Q: What does LC-ωPBE-D3(BJ)/SMD//B3LYP-D4 give for the aqueous wet-etch step in which two HF together break the Mo-O bond of the MoO3 model MoO2(OH)-OMoO2OH (with 3 extra waters treated explicitly, 1 mol L⁻¹ preassembled etchant, metal first coordinates the incoming group) (remark: this method missed its lab check; the metal has fewer neighbors than in many solids, so may react far more easily than its film; the metal may hold too few waters; ωB97M-V's barriers on metals are below measured ones; forms with a further bridge, which can be much lower, were left out)?
A: The Gibbs energy barrier at 25 °C (largest rise from the reactants or any minimum reached first) is 36.9 kJ/mol and the log10 of the Eyring rate per bond in s⁻¹ (25 °C, 1 mol/L of preassociated etchant) is 6.3.

Task: estimate the PBE0-D3(BJ)/SMD//B3LYP-D4 result for the aqueous cleavage of the Si-Si bond of Si(SiH3)F2-SiH3 (a cluster model of silicon) by HF with acetic acid (3 further explicit waters, etchant at 1 mol/L, its parts already together, an alternative to the lowest path found, associative path) (remark: this method missed its lab check).
Answer: Gibbs energy barrier at 25 °C (largest rise from the reactants or any minimum reached first) 83.0 kJ/mol